Calculated properties

Task: estimate the r2SCAN with HSE06 band edges result for Ti at the Al position in monoclinic Al2CaSiO6 (Cc, no. 9) (4a site at x = 0.3, y = 0.4, z = 0.97, growth conditions giving the lowest defect formation energy) (remark: further charges may be stable).
Answer: formation energy with Fermi level in mid gap -0.49 eV

Task: estimate the r2SCAN with HSE06 band edges result for Zr at the La position in beta-WLa2O6 (P212121, no. 19) (4a site at x = 0.07, y = 0.08, z = 0.92, growth conditions giving the lowest defect formation energy) (remark: further charges may be stable).
Answer: formation energy with Fermi level in mid gap -0.37 eV

Task: estimate the r2SCAN with HSE06 band edges result for interstitial F in monoclinic LuSeO3F (P21/m, no. 11) (growth conditions giving the lowest defect formation energy).
Answer: formation energy with Fermi level in mid gap 0.16 eV

Task: estimate the r2SCAN with HSE06 band edges result for S at the N position in monoclinic Ba3NF3 (P21/m, no. 11) (Δμ from equilibrium with the host's decomposition products) (remark: further charges may be stable).
Answer: formation energy with Fermi level in mid gap 0.34 eV

Task: estimate the r2SCAN with HSE06 band edges result for Mn at the Zn position in rhombohedral Zn2SeS (R3m, no. 160) (3a site at x = 0, y = 0, z = 0, growth conditions giving the lowest defect formation energy).
Answer: formation energy with Fermi level in mid gap 0.27 eV

Task: estimate the r2SCAN+rVV10 with HSE06 band edges result for Mn at the Sn position in monoclinic SnCdCu2TeSe3 (Cm, no. 8) (growth conditions giving the lowest defect formation energy) (remark: further charges may be stable).
Answer: formation energy with Fermi level in mid gap 1.03 eV

Task: estimate the r2SCAN with HSE06 band edges result for S at the N position in wurtzite GaN (growth conditions giving the lowest defect formation energy) (remark: further charges may be stable).
Answer: formation energy with Fermi level in mid gap 0.85 eV

Task: estimate the r2SCAN with HSE06 band edges result for Ni at the Hf position in o-HfO2 (Pca21, no. 29) (growth conditions giving the lowest defect formation energy) (remark: further charges may be stable).
Answer: formation energy with Fermi level in mid gap 0.02 eV